[a mean-field microkinetic model on rev-vdW-DF2 (worse than guessing on published processes)] thermal ALD of Mo on Mo(110) using MoOF₄ followed by AlH₃(N(CH₃)₃), doses: 10 Pa for 2 s then 100 Pa for 10 s, with 5 s purges (remark: this model missed its lab check; some by-products' volatility is assumed; saturation is unsure, as dense layers rebuild the surface; by-products leave only because the model's crowding weakens their binding; the cycles deposit an excess of the co-reactant's metal, with solid Al2O3 favoured; the co-reactant alone keeps depositing its own metal; the outcome rests on a by-product's vapour pressure, which is very unsure; the cycles swing, perhaps falsely, and their mean is taken): net per-cycle Mo growth at 300 °C = 0.043 atoms/nm²